crystal & case & theory & remark & result \\
\hline
bond scission in adsorbed SiF$_{3}$ yielding SiF$_{2}$* + F* on the Si/Ti-terminated (131) plane of the C54 polymorph of TiSi$_{2}$ (Miller indices for a < b < c) & - & r2SCAN+rVV10//rev-vdW-DF2 & not checked against measurements & surface reaction energy ΔE, each adsorbate in its own cell -0.36 eV \\
amorphous SiO$_{2}$ with 4.1 OH/nm² & reaction O-H* + Ru(tmm)(CO)3 → O-Ru(CO)3(tmm·H)* (Ru(tmm)(CO)3 = tricarbonyl(trimethylenemethane)ruthenium) at a full inhibitor layer of methanesulfonic acid (bound by MeSO3H + OH* → CH3SO3* + H2O; 3.4 per nm²), less one molecule per cell,, 1.45 nm² slab cell, gas phase at 10 Pa & transition-state theory on r2SCAN+rVV10 & not checked against measurements; from a constrained structure, not a true saddle; one patch of a glass that a learned potential made; the slab has a lower form; with estimated vibrations & Arrhenius E$_{a}$ of the reaction from the adsorbed state at 250 °C 1.33 eV; log10 of the attempt frequency for reaction from the adsorbed state in s⁻¹ at 250 °C 11.9; decadic logarithm of the rate coefficient in s⁻¹ for reaction out of the adsorbed state at 250 °C -0.8; common logarithm of the rate coefficient for the reverse process (per second) at 250 °C 6.7; log₁₀ of the forward reaction rate per surface site (s⁻¹) at 250 °C, back reaction ignored -7.3 \\
clean Ru(0001) vs. β-Si$_{3}$N$_{4}$(0001) (6.0 OH/nm², 6.0 NH/nm²) & initial uptake of (1-ethyl-1,4-cyclohexadiene)(ethylbenzene)ruthenium with no inhibitor, precursor partial pressure 10 Pa & transition-state theory on r2SCAN+rVV10 (no better than guessing on published processes) & this method missed its lab check on sticking probabilities; first steps on ideal surfaces, not a film's selectivity; the limits are for a further step that takes 1 s or no time; the slab has a lower form; this approach missed its lab check on selectivity; uptake on Ru(0001) may be too high; uptake on hydroxylated Si3N4 may be too low & lower limit of the base-10 logarithm of the rate of uptake on Ru(0001) relative to that on hydroxylated Si$_{3}$N$_{4}$ at 150 °C 9.2; lower limit of the base-10 logarithm of the rate of uptake on Ru(0001) relative to that on hydroxylated Si$_{3}$N$_{4}$ at 250 °C 8.6; lower limit of the base-10 logarithm of the rate of uptake on Ru(0001) relative to that on hydroxylated Si$_{3}$N$_{4}$ at 350 °C 8.2; upper end of the estimated range of log10 of the Ru(0001) versus hydroxylated Si$_{3}$N$_{4}$ uptake-rate ratio at 150 °C 17.0; upper end of the estimated range of log10 of the Ru(0001) versus hydroxylated Si$_{3}$N$_{4}$ uptake-rate ratio at 250 °C 17.6; upper end of the estimated range of log10 of the Ru(0001) versus hydroxylated Si$_{3}$N$_{4}$ uptake-rate ratio at 350 °C 18.0 \\
Si substituting for Ni at the coincidence interface of Si-terminated NiSi2(111) with Ta-terminated WC-type TaN(0001) & one antisite atom per 0.88 nm², matched at 7:12 surface cells, rotated by 10.9°, TaN strained by -1% and -1% & GGA-PBEsol & the same calculation in r2SCAN missed its lab check; an idealized interface, with no sites tried inside the TaN; the conductor would break within itself first & change in work of separation per antisite atom from the Rice–Wang model, antisite on the TaN fracture surface, negative for embrittlement 0.33 eV \\
neutral V atom interacting with a neutral Pt atom in vacuum & head-on approach along the lowest potential curve found, at the stated c.m. energy & scalar-relativistic CCSD(T) & not checked against measurements & minimum internuclear distance at a collision energy of 300 eV 0.855 angstrom; minimum internuclear distance at a collision energy of 1000 eV 0.640 angstrom; minimum internuclear distance at a collision energy of 3000 eV 0.4588 angstrom \\
amorphous In-Ga oxide (In:Ga = 1:1) & Ga atom (bonded to 4 O; 3.64 Å from the defect) at an O vacancy holding two H (charge +2; as one H on metal and a hydroxyl; the missing O was bonded to 2 In and 1 Ga; nearest metals Ga at 1.9 Å, In at 2.3 Å, In at 2.3 Å, Ga at 3.6 Å and In at 3.7 Å) & r²SCAN & such values missed their lab check; a learned potential made the glass & nuclear quadrupole coupling constant C_Q of ⁷¹Ga -9.8 MHz; asymmetry η$_{Q}$ of the quadrupole coupling tensor 0.47 \\
wurtzite-type AlN with indium on 16.7% of the cation sites, filling adjoining basal planes sequentially & Al$_{40}$In$_{8}$N$_{48}$ periodic cell, no epitaxial constraint, relaxed lattice, free of domain walls & HSE & not checked against measurements & elastic stiffness C$_{11}$ 358 GPa; elastic stiffness C$_{12}$ 130 GPa; elastic stiffness C$_{13}$ 108 GPa; elastic stiffness C$_{33}$ 368 GPa; elastic stiffness C$_{44}$ 100 GPa \\
thermal atomic layer deposition of Ru on Ru(0001) from Ru(tmm)(CO)$_{3}$ and N$_{2}$H$_{4}$, with the metal precursor dosed first & doses: 10 Pa for 2 s then 100 Pa for 10 s, with 5 s purges, tmm: trimethylenemethane & a mean-field microkinetic model on r2SCAN+rVV10//rev-vdW-DF2 (worse than guessing on published processes) & this model missed its lab check; the model has no sink for the precursor's carbon, so any that stays limits growth; no growth of Ru, with solid C favoured; that may be false, as this functional puts deposition too far uphill; not yet steady & net Ru growth per cycle at 100 °C 0.00 atoms/nm² \\
(111)-oriented SrTiO$_{3}$/SrZrO$_{3}$ perovskite superlattice & single P-1 domain at 0 K, 3 then 1 cation planes repeated, cell clamped at its stress-free dimensions, pseudocubic axes c ≥ b ≥ a & r2SCAN+rVV10 with PBEsol's Born charges and ε∞ & this method missed its lab check; omits the quantum motion that keeps real SrTiO3 non-polar & min. principal dielectric constant (static) 135; middle eigenvalue of ε$_{static}$ 248; largest principal zero-frequency dielectric constant 390 \\
polar Pca2₁ ZrO$_{2}$ containing Al on 6.25% of cation sites together with compensating O-site vacancies on 1.56% of O sites & zero external stress, random alloy modelled by one Zr$_{30}$Al$_{2}$O$_{63}$ SQS & r²SCAN & not checked against measurements & calculated band-gap energy (counting any defect levels) 4.06 eV \\
ScSi(010) slab with one N atom substituted at the Si site 5.4 Å below its Sc-terminated surface & axes c < a < b, N relaxes off the site & BEEF-vdW on rescaled rev-vdW-DF2 geometries & the same calculation in rev-vdW-DF2 missed its lab check on pure metals & substitution energy of N for Si (N referenced to gas-phase NH$_{3}$ minus 3/2 H$_{2}$, Si to solid Si) 1.78 eV \\
interstitial O in amorphous In-Zn oxide (In:Zn = 2:1) & at a site where it rests at charge 0 as a peroxide ion, with O bonded to In at 2.21 Å, In at 2.27 Å, In at 2.27 Å, and O bonded to In at 2.09 Å, In at 2.36 Å, In at 2.64 Å, Fermi level at the conduction band minimum, against ½O2 & HISS & a learned potential made the glass; not checked against measurements, and a related check on crystals missed; a single hole may be bound too weakly; one site in one model & defect formation energy, q = -1 0.23 eV \\